First-principles data

| Formula | Case | Method | Remark | Thermodynamic charge-state transition energy (+1/0) from the top of the silicon valence band [eV] |
|---|---|---|---|---|
| Si vacancy with added 3 H near the interface of SiO2 on Si(001) (model 3) | in the silicon, 3.4 Å away from interface 1 | TASK | one site in one model; one charge is only metastable; the same calculation in HSE06 missed its lab check | -0.19 |